DFT results

CsWCl5 (P4/m) by r²SCAN+U => mass per unit volume 3.54 g cm⁻³, E$_{compound}$ − E$_{competing}$ phases 86 meV per atom